Computed values

formula, space group, system, theory, remark, result
"heavily magnesium-doped GaSb (F-43m, 1.1×10²¹ dopant atoms/cm³ on 6.25% of the gallium sites)", -, "without spin-orbit coupling, r2SCAN+rVV10 cell size and shape kept as before doping, periodically spaced neutral dopants", HSE06 on r2SCAN geometries, this method missed its lab check, theoretical change in the band gap on doping (between the host-like band edges) 0.048 eV
SiClN(C(CH₃)(NCH(CH₃)₂))(CH(CH₃)₂)* → SiN(C(CH₃)(NCH(CH₃)₂))(CH(CH₃)₂)* + Cl* on Ni/Si-terminated NiSi(010) (axes b < a < c), -, -, harmonic transition-state theory on rev-vdW-DF2, this method missed its lab check on barriers, log10 of the forward rate constant in s⁻¹ (200 °C) 7.4; log10 of the forward rate constant in s⁻¹ (300 °C) 8.4; log10 of the forward rate constant in s⁻¹ (400 °C) 9.0
second transition state in the aqueous oxidation of the Si-As bond of SiF3-AsH2 (a cluster model of arsenic-doped silicon) by HO2⁻, -, "3 further explicit waters, etchant at 1 mol/L, multistep oxidation; at this point: As-O forms, Si-As breaks, O-O breaks and H transfer", B3LYP-D4/C-PCM, -, Si-As distance (bond to the leaving group) 2.544 Å; magnitude of the imaginary frequency 421 cm-1
clean Si(001)-(2×1) surface, -, "band of the Ge-H stretch of GeH bonded to three Si (one mode per cell) at the reacting site after the step H2O(g) → OH* + H* (at neighbouring atoms of two dimers in one row (bare Ge and bare Ge)), simulation cell of 2.4 nm²", DFT-PBEsol, not checked against measurements; the product may have lower forms, "infrared intensity (per cell, field normal to the surface) 14 km/mol"
a bilayer of α-In2Se3-type In2S3 (fourfold side down) on α-In2Se3-type In2S3 (fourfold side up) sliding from AcBbA BcCaB to AcBbA CaAbC stacking, -, "at -2% biaxial strain, sites lettered from the bottom, anions in capitals", optB86b-vdW, not checked against measurements, 2D elastic constant C11 of one layer 86.3 N/m; 2D elastic constant C12 of one layer 37.5 N/m
α-cristobalite SiO2(101) with 4.9 single silanols per nm², -, "reaction O-W(NtBu)2(NMe2)* + H2S → O-W(NtBu)2(SH)* + HNMe2 (co-reactant's ligand exchange; following O-H* + W(NtBu)2(NMe2)2 → O-W(NtBu)2(NMe2)* + HNMe2; the grafted W is bonded to one O of the surface), 1.63 nm² cell", rev-vdW-DF2//r2SCAN+rVV10, r2SCAN+rVV10 missed its lab check on barriers; a lower path may exist, activation barrier (from the adsorbed state) 1.04 eV; transition-state energy (relative to the separated reactants) 0.55 eV; reverse barrier (from the adsorbed products) 1.28 eV
cubic In₂O₃, -, "substitutional Co impurity at the In site, S₆-symmetry In site, charge +1, N↑ − N↓ = 1", r2SCAN + T-matrix, not checked against measurements; the defect's scattering is probably a little low; a charged defect's resonance can depend on the cell's size; leaves out scattering by the defect's spin or reorientation; the change in the bonds probably reaches beyond the atoms calculated, "lowest resonant phonon-scattering frequency (sharp or broad, from the scattering phase shifts) 4.0 THz"
amorphous In-Ga-Zn oxide (In:Ga:Zn = 1:3:2), -, hydroxyl's H at interstitial H (charge -1; with two electrons trapped on metals), LAK on r2SCAN geometries, "such values missed their lab check, which had only other elements; a learned potential made the glass; some sites may ionize in a larger cell; some sites include a lasting rearrangement of the glass; most sites are probably less stable than at charge +1", "size of the quadrupole coupling C_Q of ²H (mean over 33 sites) 0.249 MHz; size of the quadrupole coupling C_Q of ²H (lowest of 33 sites) 0.099 MHz; size of the quadrupole coupling C_Q of ²H (highest of 33 sites) 0.302 MHz; scatter (1σ) of the size of the quadrupole coupling C_Q of ²H (over 33 sites) 0.049 MHz; size of the quadrupole coupling C_Q of ²H (mean over the 8 sites where its O is bonded to 1 Ga and 1 Zn) 0.269 MHz; size of the quadrupole coupling C_Q of ²H (mean over the 7 sites where its O is bonded to 1 In, 1 Ga and 1 Zn) 0.239 MHz"
ZrN, Fm3̄m, "suspended (111)-oriented film, 3.04 nm in thickness,, 23-atomic-layer slab with two Zr-terminated surfaces", PBEsol on rescaled r2SCAN geometries, functionals differ widely on its moments; another spin state competes, largest atomic magnetic moment 0.08 μB; lowest atomic magnetic moment (negative if opposed to the largest) -0.08 μB; net sum of the atomic magnetic moments (per 23-atom cell) 0.00 μB
isolated Co adatom on Cu(111) with 25% Sb in the top layer, -, -, transition-state theory on RPBE with r2SCAN+rVV10's prefactor, "not checked against measurements; the added element's arrangement is assumed; the prefactor is assumed, and may be tenfold off", rate per path of exchange with a surface atom (25 °C) 28000 s⁻¹; rate per path of exchange with a surface atom (100 °C) 1.1e+06 s⁻¹; rate per path of exchange with a surface atom (250 °C) 7.1e+07 s⁻¹; rate per path of exchange with a surface atom (400 °C) 7.2e+08 s⁻¹
β-Si₃N₄(0001) surface with 6.0 NH₂ and 6.0 NH groups per nm², -, "O atom (in a molecule with no bond to the surface; bonded to H and C; donating an H bond to O) of intact adsorbed 2,2,6,6-tetramethyl-3,5-heptanedione (enol), adsorbate coverage of 0.67 per nm²", r2SCAN ΔSCF on r2SCAN+rVV10 geometries, "its lab check passed, but had no case like this", "core-level O 1s binding energy (from the vacuum level of the adsorbate-free surface, calibrated to one measured line) 537.64 eV"
an extra Ti atom in amorphous HfO2, -, mean over cells' lowest sites, r2SCAN+rVV10 on r2SCAN geometries, not checked against measurements; a learned potential made the glass; an electronic state is unsure, transition level above valence band (+3/+2) 2.99 eV